compound; space group; functional; result
Cu(OH)Br; P-1; r²SCAN+rVV10; "maximum magnetic moment on an individual atom 0.61 Bohr magnetons; magnetization 0.00 T; energetic preference for ferromagnetism over the lowest-lying alternative ordering -6 meV per magnetic atom"
cristobalite-like boron phosphate; -; G0W0 with the Bethe-Salpeter equation (from r²SCAN); "lowest G₀W₀-BSE excitation energy at Q = 0 10.38 eV; calculated exciton binding energy included in the optical gap 1.25 eV"